Computed values

Formula  Symmetry  System  Theory  Remark  Result
monoclinic HfO2  P21/c  complex formed by La at the Hf position and an O vacancy, charge 0, spin 1/2, on the O site with 3 Hf at a mean 2.08 Å, about C1 symmetry, nucleus: O with 3 Hf at 2.08 to 2.13 Å and 1 La at 3.13 Å, 2.13 Å from the atom with the most spin  HSE06  -  isotropic ¹⁷O HFCC -7.94 MHz; anisotropic part b of the ¹⁷O hyperfine interaction (A∥ = a_iso + 2b) -2.16 MHz; oxygen-17 quadrupole coupling constant (QCC) -1.11 MHz; electric field gradient asymmetry parameter 0.78; net unpaired spin inside the atomic Voronoi polyhedron 0.036 electrons; s-projected spin magnetization within the atom's PAW sphere 0.001 electrons
alpha-quartz SiO2  P3221  complex formed by Ga at the Si position and N at the O position, charge 0, spin 1, about C1 symmetry, nucleus: O with 1 Si at 1.59 Å and 1 Ga at 1.77 Å, 2.86 Å from the atom with the most spin  HSE06  -  isotropic ¹⁷O HFCC -2.65 MHz; anisotropic part b of the ¹⁷O hyperfine interaction (A∥ = a_iso + 2b) -1.46 MHz; oxygen-17 quadrupole coupling constant (QCC) -4.84 MHz; electric field gradient asymmetry parameter 0.47; net unpaired spin inside the atomic Voronoi polyhedron 0.013 electrons; s-projected spin magnetization within the atom's PAW sphere 0.001 electrons
alpha-Al2O3  R-3c  complex formed by C at the Al position and an O vacancy, charge 0, spin 1/2, about C1 symmetry, nucleus: O with 1 C at 1.47 Å and 3 Al at 1.90 to 2.21 Å, 1.47 Å from the atom with the most spin  HSE06  this charge is never the stable one  isotropic ¹⁷O HFCC -10.1 MHz; anisotropic part b of the ¹⁷O hyperfine interaction (A∥ = a_iso + 2b) -9.00 MHz; oxygen-17 quadrupole coupling constant (QCC) -7.55 MHz; electric field gradient asymmetry parameter 0.34; net unpaired spin inside the atomic Voronoi polyhedron 0.047 electrons; s-projected spin magnetization within the atom's PAW sphere 0.001 electrons
HfZrO4  Pc  N at the O position, polar orthorhombic phase, Hf and Zr in alternate (001) planes, charge +2, spin 1/2, on the O site with 2 Hf and 1 Zr at a mean 2.11 Å, about C1 symmetry, nucleus: O with 1 N at 1.38 Å, 2 Hf at 2.21 to 2.29 Å and 1 Zr at 2.45 Å, 1.38 Å from the atom with the most spin  DD-PBE0 on HSE06 geometries  -  isotropic ¹⁷O HFCC -11.8 MHz; anisotropic part b of the ¹⁷O hyperfine interaction (A∥ = a_iso + 2b) -25.5 MHz; oxygen-17 quadrupole coupling constant (QCC) -11.1 MHz; net unpaired spin inside the atomic Voronoi polyhedron 0.140 electrons
MgO  -  C at the O position, charge +2, spin 1, about C2v symmetry, nucleus: O with 6 Mg at 1.92 to 2.16 Å, 3.11 Å from the atom with the most spin, mean of 2 alike  DD-PBE0 on HSE06 geometries  this charge is never the stable one  isotropic ¹⁷O HFCC -3.63 MHz; anisotropic part b of the ¹⁷O hyperfine interaction (A∥ = a_iso + 2b) -1.87 MHz; oxygen-17 quadrupole coupling constant (QCC) -0.57 MHz; net unpaired spin inside the atomic Voronoi polyhedron 0.019 electrons
InGaZnO4  P2/m  complex formed by Hf at the In position and the O self-interstitial, Ga and Zn ordered in rows, charge 0, spin 1/2, on the In site with 6 O at a mean 2.19 Å, about Cs symmetry, nucleus: O with 1 Zn at 1.98 Å and 3 In at 2.09 to 2.21 Å, 2.51 Å from the atom with the most spin, mean of 2 alike  HSE06  this charge is never the stable one  isotropic ¹⁷O HFCC -13.8 MHz; anisotropic part b of the ¹⁷O hyperfine interaction (A∥ = a_iso + 2b) -5.04 MHz; oxygen-17 quadrupole coupling constant (QCC) 1.36 MHz; electric field gradient asymmetry parameter 0.89; net unpaired spin inside the atomic Voronoi polyhedron 0.028 electrons; s-projected spin magnetization within the atom's PAW sphere 0.002 electrons
antiferrodistortive SrTiO3  -  Al at the Ti position, charge +1, spin 1, about C1 symmetry, nucleus: O with 1 Al at 1.89 Å, 1 Ti at 1.95 Å and 3 Sr at 2.77 to 2.82 Å, 2.61 Å from the atom with the most spin  HSE06  some of the distortion may be the host's own  isotropic ¹⁷O HFCC -10.5 MHz; anisotropic part b of the ¹⁷O hyperfine interaction (A∥ = a_iso + 2b) 5.76 MHz; oxygen-17 quadrupole coupling constant (QCC) -1.34 MHz; electric field gradient asymmetry parameter 0.34; net unpaired spin inside the atomic Voronoi polyhedron 0.131 electrons; s-projected spin magnetization within the atom's PAW sphere 0.004 electrons